We ran transition-state theory on PBEsol on a single Cu adatom on Mo(110) with Au in a quarter of its top layer (remark: not checked against measurements; the added element's arrangement is assumed; the prefactor is assumed, and may be tenfold off) and found that its k<sub>hop</sub> per path along the easiest direction (T = 25 °C) is 1000 s⁻¹, its k<sub>hop</sub> per path along the easiest direction (T = 100 °C) is 120000 s⁻¹, its k<sub>hop</sub> per path along the easiest direction (T = 250 °C) is 2.9e+07 s⁻¹ and its k<sub>hop</sub> per path along the easiest direction (T = 400 °C) is 6.5e+08 s⁻¹.
We ran optB86b-vdW on r2SCAN geometries on cadmium diffusing by the vacancy mechanism in cubic Mo<sub>3</sub>Si (Pm-3n) (on Mo's site, paired with a vacancy of Mo, rich limits set by the pure elements or spontaneous vacancies, ignoring other compounds) (remark: the same calculation in r2SCAN missed its lab check; an upper bound; diffusion in real samples may be far faster) and found that its activation energy for diffusion including vacancy formation in the molybdenum-rich limit is 3.95 eV and its activation energy for diffusion including vacancy formation in the silicon-rich limit is 3.54 eV.
When the molybdenum-gallium pair (Mo<sub>In</sub>–Ga<sub>In</sub>) in bixbyite In<sub>2</sub>O<sub>3</sub> (charge +2, spin 1/2, on the In site with 6 O at a mean 2.19 Å and the In site with 6 O at a mean 2.19 Å, about C1 symmetry, nucleus: In with 6 O at 2.14 to 2.34 Å, 3.39 Å from the atom with the most spin) is calculated with r2SCAN on HSE06 geometries (remark: the isotropic part lacks core polarization), the Fermi contact hyperfine parameter a of ¹¹⁵In is 77.8 MHz and the ¹¹⁵In anisotropic HF coupling A<sub>aniso</sub> (A∥ = A<sub>iso</sub> + 2A_aniso) is 0.95 MHz.
When adsorbed CH<sub>2</sub> on Si-terminated CoSi<sub>2</sub>(111) carrying 2.7 pre-adsorbed Co per nm² (1.12 nm² cell) is calculated with rev-vdW-DF2 (remark: this method missed its lab check on clean surfaces), the energy of formation from CH<sub>4</sub>(g) and H<sub>2</sub>(g) is 0.84 eV and the change in adsorption energy relative to the clean surface (positive = weaker binding) is 0.05 eV.
When an O atom (bonded to C; 3.0 Å above the adsorbate-free surface's top heavy atom; one of 3 alike) of intact adsorbed Mo(CO)6 on bare monoclinic HfO2(001) (coverage 0.95 per nm²) is calculated with r2SCAN ΔSCF on r2SCAN+rVV10 geometries (remark: its lab check passed, but had no case like this; the surface is metastable, as it has a lower form; a bond of the surface opens), the O 1s core-level binding energy (CLBE, from the surface's pre-adsorption vacuum level, aligned to one measured peak) is 538.39 eV, the binding energy offset of the oxygen 1s photoemission peak from the substrate's own peak is 2.34 eV, the initial-state contribution to the O 1s core-level shift relative to the substrate peak is 1.67 eV and the ΔBE_final(O 1s) vs. substrate peak is 0.67 eV.
We ran PBEsol on the band of the bend of OH bonded to Ga and In (the highest in wavenumber of 3 such; 2 modes per cell) at the reacting site after the step O-H* + MoO2Cl2 → O-MoO2Cl* + HCl on amorphous InGaZnO<sub>4</sub> surface carrying 6.9 × 10¹⁴ OH/cm² (1.2 nm² cell) (remark: not checked against measurements; one small patch, and a learned potential made the glass; the product may have lower forms) and found that its IR band intensity per simulation cell (electric field along the surface normal) is 3.9 km/mol.
When a non-defective Si-N bond near the interface of a nitrided SiO<sub>2</sub> layer on Si(001) (0.0 Å into the amorphous SiO2 from interface 2, total charge 0, reaction: Si-N + H2 → Si-H + H-N) is calculated with r2SCAN (remark: one path at one site in one model; not checked against measurements), the forward energy barrier is 1.69 eV, the back-reaction barrier, E<sub>b</sub>,rev is 1.11 eV and the total-energy change from initial to final state is 0.58 eV.
We ran HSE06 ΔSCF on r2SCAN+rVV10 geometries on an O atom (in ClHOSb; bonded to H and Sb; accepting an H bond from O, donating an H bond to O) of the adsorbed product of the step O-SbCl2* + H2O → O-SbCl(OH)* + HCl (earlier: SbCl3 binds at O-H and loses Cl as HCl) on OH-terminated α-cristobalite SiO<sub>2</sub>(101) bearing 4.9 single Si–OH groups per square nanometer (coverage 0.61 per nm²) (remark: its lab check passed, but had no case like this; the product may have lower forms; less sure, as electrons probably drifted into a level that the hole pulls down) and found that its O 1s core-level binding energy (CLBE, from the surface's pre-adsorption vacuum level, aligned to one measured peak) is 537.88 eV and its binding energy offset of the oxygen 1s photoemission peak from the substrate's own peak is -0.07 eV.
When vacant O site near the junction of SiO<sub>2</sub> with the (001) surface of Ge (0.4 Å into the Ge from interface 2, at a site bonded to 2 Ge) is calculated with TASK (remark: one site in one model; one charge is only metastable; the same calculation in HSE06 missed its lab check), the energy of the 0/-1 charge transition level above the valence-band maximum of germanium is 1.74 eV and the energy of the 0/-2 charge transition level above the valence-band maximum of germanium is 1.07 eV.
We ran harmonic transition-state theory on rev-vdW-DF2 on Ir(CH<sub>2</sub>CHCH<sub>2</sub>)(CO)<sub>2</sub>* → Ir(CH<sub>2</sub>CHCH<sub>2</sub>)(CO)* + CO* on Ir(100) (remark: this method missed its lab check on barriers) and found that its log10(k<sub>f</sub>/s⁻¹) at 200 °C is 12.1, its log10(k<sub>f</sub>/s⁻¹) at 300 °C is 12.3, its log10(k<sub>f</sub>/s⁻¹) at 400 °C is 12.3 and its log10 of the reverse reaction rate per site in s⁻¹ at unit coverages and 300 °C is 7.5.
We ran HSE06 on r2SCAN+rVV10 geometries on B1 MgO with 4 substitutional Ba on the Mg sublattice per 16-formula-unit supercell (one quasi-random cell, stress-free) (remark: not checked against measurements; the rock-salt cell is probably only metastable; the rock-salt cell is partly reconstructed) and found that its energy relative to 0.75 rock-salt MgO + 0.25 rock-salt BaO is 476.2 meV per formula unit.
When a beryllium-for-zinc substitution in tetragonal Zn<sub>2</sub>SnO<sub>4</sub> (P4<sub>1</sub>22) (on the 4a site with 6 O neighbours at a mean 2.13 Å) is calculated with HSE06 (remark: a charge may not be stable), the ZPL position for electron capture by a center of charge +1 is 2.87 eV, the Franck-Condon shift d<sub>FC</sub> for capture of an electron by a center of charge +1 is 1.21 eV, the average vibrational quantum for electron capture by a centre of charge +1 is 49 meV, the lower bound on the electron–phonon coupling strength (Huang–Rhys S) for electron capture at defect charge +1 is 24.5, the classical barrier for electron capture by multiphonon emission at a center of charge +1 is 0.57 eV and the luminescence band maximum for radiative capture of an electron by the defect with charge +1 is 1.66 eV.
When a nickel-for-silicon substitution in orthorhombic Si<sub>2</sub>N<sub>2</sub>O (Cmc2<sub>1</sub>) (charge -1, spin 3/2, about C1 symmetry, nucleus: Si with 1 O at 1.63 Å and 3 N at 1.68 to 1.73 Å, 3.0 Å from the atom with the most spin) is calculated with HSE06, the Voronoi spin population of the atom is 0.008 electrons, the N<sub>p</sub>↑ − N<sub>p</sub>↓ in the atom's PAW sphere is 0.001 electrons and the d-projected spin magnetization within the atom's PAW sphere is 0.004 electrons.
When the tetragonal (P42/nmc) phase of ZrO<sub>2</sub> with cation-site Sc on 3.12% of cation sites and anion-site Cl on 1.56% of anion sites (stress-free, one quasi-random Zr31ScO63Cl cell) is calculated with r2SCAN+rVV10 (remark: this method missed its lab check), the energy above the polar orthorhombic phase (Pca2_1) is 39.2 meV per formula unit.
We ran r2SCAN on an O atom (bonded to 1 In, 1 Ga and 1 Zn; 2.40 Å from the defect) at interstitial H (charge +1; as a hydroxyl; nearest metals In at 2.6 Å, Zn at 2.7 Å, In at 2.8 Å, Zn at 2.9 Å and In at 3.0 Å) in amorphous In-Ga-Zn oxide (In:Ga:Zn = 1:2:1) (remark: not checked against measurements; a learned potential made the glass; without the cell's charged background, about 0.2 eV higher per unit of positive charge; with the core hole its sign may differ) and found that its initial-state ΔBE(O 1s) vs. the O mean in the defect-free film is 0.03 eV and its initial-state chemical shift of the O 1s XPS binding energy from the same atom's defect-free value is -0.02 eV.
We ran HSE06 on r2SCAN geometries on an O atom (bonded to 3 Ga at 1.81 to 1.94 Å) in amorphous form of Ga<sub>2</sub>O<sub>3</sub> (defect-free, quenched sample 5) (remark: such values missed their lab check; a learned potential made the glass) and found that its electric quadrupole coupling constant C_Q of the O-17 nucleus is -5.86 MHz.
When gaseous AlCl2(NEt2) (name: dichloro(diethylamido)aluminium) is calculated with binary-encounter-Bethe (BEB) theory on G0W0 levels//ωB97X-D3(BJ) (remark: not checked against measurements), the total electron-impact ionization cross section Q<sub>ion</sub>(10 eV) is 0.149 Å², the total electron-impact ionization cross section Q<sub>ion</sub>(12 eV) is 0.481 Å², the total electron-impact ionization cross section Q<sub>ion</sub>(15 eV) is 2.90 Å², the total electron-impact ionization cross section Q<sub>ion</sub>(20 eV) is 8.42 Å², the total electron-impact ionization cross section Q<sub>ion</sub>(30 eV) is 16.1 Å² and the total electron-impact ionization cross section Q<sub>ion</sub>(50 eV) is 22.2 Å².
We ran r2SCAN+rVV10 on Sr single atom + V_S(top) in free-standing 1T-ZrS<sub>2</sub> monolayer (where it lands from above) (remark: this method missed its lab check) and found that its Δz from the sheet mid-plane (positive upward) is 2.81 angstrom.
We ran rev-vdW-DF2 on the reaction Ru(MeCp)2* → Ru(cyclo[C(CH2)CHCHCHCH])(MeCp)* + H* on Ru(0001) precovered with 7.5 NH per nm² (1.59 nm² cell) (remark: this method missed its lab check on clean surfaces' barriers; the layer has a lower arrangement that the search missed; it binds differently on the clean surface) and found that its TS energy shift, covered minus clean surface, gas-referenced is 0.90 eV.
When B substituting for Si at the Σ3 (112)[1-10] symmetric tilt grain boundary in diamond-cubic Si (substituting on the most open Si site, charge -1, one solute atom per 1.45 nm²) is calculated with r2SCAN (remark: not checked against measurements; no finite-size charge correction; its zero is rough, as the thin grains aren't like the bulk), the segregation energy relative to a substitutional site in bulk Si (negative = favorable segregation) is 0.53 eV.
We ran r2SCAN+rVV10 with HSE06 band edges on Ta on Mg's site in Mg3CdTe4 (P-43m) (an ordered alloy) and found that its upper limit of the stable charge-state range is 3 e and its minimum stable charge state is -1 e.
We ran BEEF-vdW on rev-vdW-DF2 geometries on an ordered monolayer of the sulfonic acid C12H26O3S (R-SO3H → RSO3* + H*, R = dodecyl, H* on a surface anion) on clean rutile GeO<sub>2</sub>(110) (2.8 molecules per nm², 1 per cell) (remark: not checked against measurements; sensitive to the slab's thickness) and found that its grafting energy per molecule from the vapour onto the ungrafted surface (favourable when negative) is -2.62 eV.
When gaseous SiMe(OEt)3 (name: triethoxy(methyl)silane) is calculated with G0W0@ωB97X-D3(BJ)//ωB97X-D3(BJ) (remark: not checked against measurements), the IE of occupied level 16, numbered from the top with degenerate levels merged is 20.4 eV, the IE of occupied level 17, numbered from the top with degenerate levels merged is 20.8 eV, the IE of occupied level 18, numbered from the top with degenerate levels merged is 22.5 eV, the IE of occupied level 19, numbered from the top with degenerate levels merged is 24.1 eV, the IE of occupied level 20, numbered from the top with degenerate levels merged is 30.8 eV and the IE of occupied level 21, numbered from the top with degenerate levels merged is 31.5 eV.
When the hydrogen-fluorine pair (H<sub>i</sub>–F<sub>O</sub>) in zircon-type ZrSiO<sub>4</sub> (charge -1, spin 1/2, about C1 symmetry, nucleus: O with 1 Si at 1.61 Å and 2 Zr at 2.19 Å, 2.19 Å from the atom with the most spin, the higher in isotropic coupling's size of 2 such) is calculated with DD-PBE0 on HSE06 geometries, the ¹⁷O isotropic hyperfine coupling constant is 4.66 MHz, the axial component of the ¹⁷O hyperfine tensor, (A∥ − A<sub>iso</sub>)/2 is -1.57 MHz and the Voronoi spin population of the atom is 0.034 electrons.
When a gold-for-silicon substitution in 3C-SiC (net spin 2 μB at charge +1 and 3 μB at charge 0) is calculated with r2SCAN + one-dimensional multiphonon theory with HSE06 coupling (remark: other routes probably dominate; such values missed their lab check badly, and real capture can be far faster), the σ<sub>n</sub>(T = 300 K) for direct multiphonon capture of an electron at a defect of charge +1 is 5.7e-21 cm².
When the reaction C2H2* → 2 CH* on Al-terminated θ-CuAl2(001) precovered with 5.5 N per nm² (1.46 nm² cell) is calculated with r2SCAN+rVV10//rev-vdW-DF2 (remark: the same calculation in rev-vdW-DF2 missed its lab check on clean surfaces' barriers; the surface itself rearranges; the layer rearranges into a higher form than its reference, and a lower one may exist; an adsorbed state may be short-lived; the barrier may be too high, as the path starts above the reactants' lowest state), the activation energy (E<sub>a</sub>) relative to the adsorbed reactant state is 1.01 eV.
We ran harmonic transition-state theory on rev-vdW-DF2 on the reaction Ni(dmap)2* → Ni(CH3N(CH3)CH2C(CH3)O)(dmap)* + H* on Ni/Si-terminated NiSi(111) precovered with 2.6 N(CH3)2 per nm² (1.54 nm² cell, dmap: 1-dimethylamino-2-propoxide) (remark: this method missed its lab check on clean surfaces' barriers; the layer rearranges into a higher form than its reference, and a lower one may exist; a lower path, on which other bonds change too, may exist; any barrier to entering the layer is left out; may be too fast, as any rise to the separated fragments isn't counted) and found that its common logarithm of the reaction probability per surface collision from the gas phase at 300 °C, layer blocking not included is -0.5.
When AlN with dual cation substitution by Ca (8.33%) and Ti (8.33%) in the layered-hexagonal (h-BN-type) phase, layers held planar (clamped to the wurtzite phase's (0001) plane at 0% biaxial strain, one quasi-random Al40Ca4Ti4N48 cell) is calculated with PBEsol (remark: not checked against measurements), the lattice parameter a is 3.187 angstrom and the lattice constant c is 4.461 angstrom.
We ran HSE06 on Ga on Mg's site next to Li on Mg's site in MgO (Fm-3m) (charge +1, spin 1/2, about Cs symmetry, nucleus: Ga with 6 O at 1.99 to 2.06 Å, part of the defect, 3.61 Å from the atom with the most spin) (remark: HSE06, which gave the structure, may spread the hole too far; the isotropic part lacks core polarization) and found that its A<sub>iso</sub>(⁶⁹Ga) is -4.16 MHz and its anisotropic part (A∥ − a<sub>iso</sub>)/2 of the ⁶⁹Ga hyperfine interaction is 0.34 MHz.
When subsurface interstitial H under the Pd(111) surface (the most weakly bound atom of an adsorbed layer of 10.1 H atoms/nm² (6 per cell), with the others left on the surface, most stable site 2.15 to 4.3 Å deep) is calculated with r2SCAN+rVV10 on rescaled rev-vdW-DF2 geometries (remark: the same calculation in rev-vdW-DF2 missed its lab check on pure metals), the energy difference ΔE with respect to H at the surface adsorption site is 0.49 eV.
When the gas-phase dissociative electron attachment e⁻ + Co(MeCp)(chd) → Co(chd) + MeCp⁻ (chd: 1,3-cyclohexadiene) is calculated with ωB97M-V//ωB97X-D3(BJ) (remark: not checked against measurements; the double hybrid and the other functionals disagree; a ground state's spin is unsure), the thermochemical threshold at 0 K is 2.57 eV.
We ran RPBE//rev-vdW-DF2 on *AlH(CH3)2 + *RuF5 → *AlH(CH3)2F + *RuF4 on the mixed Al/Ru-terminated RuAl(110) surface (remark: close to its periodic image, so may depend on the cell's size; only an estimate, as no saddle converged) and found that its energy barrier measured from the isolated adsorbed reactants is 1.04 eV.